formula  space group  theory  random-phase approximation (RPA) formation energy E_f normalized per F atom [eV]
orthorhombic PbZrF6  Cmme  derived from the RPA on formation and cohesion (on r2SCAN's orbitals)  -4.50